Within r²SCAN, LiAc<sub>2</sub>TaO<sub>6</sub> (space group C2/m, No. 12) is found to have a cell volume per atom of 13.3 Å3/atom.
Cs4CaCr3I12 (space group Im-3) was studied in r²SCAN, where its maximum magnetic moment on an individual atom equals 3.75 μB, its saturation magnetisation μ_0M_s equals 0.17 T and its energy by which FM order is favored over the best competing order equals 85 meV per magnetic atom.
BaPbCu4O6 (space group C2221) was studied in r²SCAN, where its calculated smallest valence-to-conduction band separation at the same k-point equals 1.02 eV.
Within GGA-PBE, BaCu<sub>2</sub>O<sub>4</sub> (space group I4<sub>1</sub>/a, No. 88) is found to have a net spin moment of 0.00 Bohr magnetons per atom.
Pd5TlAs (space group P4/mmm) was studied in r²SCAN, where its cell volume per atom equals 16.5 Å3/atom.
CeRu₄Sb₁₂ (space group Im-3) was studied in r²SCAN, where its density ρ equals 8.21 g/cm³, its decomposition energy ΔE<sub>d</sub> (compound minus competing phases) equals -25 meV/atom, its cohesive energy equals 3.91 eV atom⁻¹ and its total DOS at the Fermi energy equals 0.31 per eV per atom.
Within r²SCAN, BeCoO3 (space group R3m) is found to have a maximum magnetic moment on an individual atom of 0.54 μB, a saturation magnetisation μ_0M_s of 0.27 T, a magnitude of the spin polarization at the Fermi level of 100 % and an energy by which FM order is favored over the best competing order of 5 meV per magnetic atom.
PaO<sub>2</sub>Cl (space group P-3m1, No. 164) was studied in r²SCAN, where its cell volume per atom equals 16.8 Å3/atom.
Within r²SCAN, Na<sub>2</sub>Ni<sub>3</sub>O<sub>6</sub> (space group C2/m, No. 12) is found to have a calculated smallest valence-to-conduction band separation at the same k-point of 0.55 eV.
RbAu4In4 (space group I4/m) was studied in r²SCAN+rVV10, where its density ρ equals 9.52 g/cm³, its cohesive energy equals 3.24 eV atom⁻¹ and its total DOS at the Fermi energy equals 0.204 per eV per atom.
Within HSE, Ca<sub>2</sub>NI (space group P6<sub>3</sub>/mmc, No. 194) is found to have a calculated smallest valence-to-conduction band separation at the same k-point of 3.45 eV.
Within r²SCAN, ZrTeCl<sub>2</sub> (space group Pnma, No. 62) is found to have a ΔH<sub>f</sub> of -1.66 eV atom⁻¹.
Within r²SCAN, LiAgGa<sub>2</sub>S<sub>4</sub> (space group I-4, No. 82) is found to have a cell volume per atom of 20.8 Å3/atom.
Within r²SCAN, Ra<sub>2</sub>SrUO<sub>6</sub> (space group P2<sub>1</sub>/c, No. 14) is found to have a ΔH<sub>f</sub> of -3.29 eV atom⁻¹.
Within r²SCANh, CsTaN<sub>2</sub> (space group I-42d, No. 122) is found to have a cell volume per atom of 21.2 Å3/atom.
ZnBeSe<sub>2</sub> (space group P6<sub>3</sub>mc, No. 186) was studied in r²SCAN, where its cell volume per atom equals 20.0 Å3/atom.
NbMoN<sub>2</sub> (space group P6<sub>3</sub>/mmc, No. 194) was studied in GGA-PBE, where its density ρ equals 8.57 g/cm³, its decomposition energy ΔE<sub>d</sub> (compound minus competing phases) equals 26 meV/atom, its cohesive energy equals 6.71 eV atom⁻¹ and its total DOS at the Fermi energy equals 0.31 per eV per atom.
Within HSE, kesterite-type copper zinc tin sulfide is found to have a calculated VBM–CBM gap of 1.34 eV.
Y<sub>2</sub>Th<sub>4</sub>Ni<sub>2</sub>Zn (space group Immm, No. 71) was studied in r²SCAN+rVV10, where its cell volume per atom equals 25.3 Å3/atom.
Within r²SCAN, AgHgVO<sub>4</sub> (space group C2/c, No. 15) is found to have a net spin moment of 0.00 Bohr magnetons per atom.
Ba3Al2Si2 (space group Immm) was studied in r²SCAN, where its ΔH<sub>f</sub> equals -0.46 eV atom⁻¹.
K2Mn2FeS4 (space group Ccc2) was studied in GGA-PBE, where its net spin moment equals 0.44 Bohr magnetons per atom.
LiAlSi<sub>2</sub>O<sub>6</sub> (space group I-42d, No. 122) was studied in HSE, where its calculated smallest valence-to-conduction band separation at the same k-point equals 7.52 eV.
Within GGA-PBE, half-Heusler NbIrSn is found to have a ΔH<sub>f</sub> of -0.53 eV atom⁻¹.